DFT results

Compound, Space group, System, Theory, Formation energy of the unrelaxed defect [eV], Change in total magnetization [μB]
monoclinic SrSb2, No. 11, "neutral Sb vacancy (V(Sb)), site 2e at 0.44 0.25 0.89, Sb-rich", r2SCAN+rVV10, 1.15, 0.0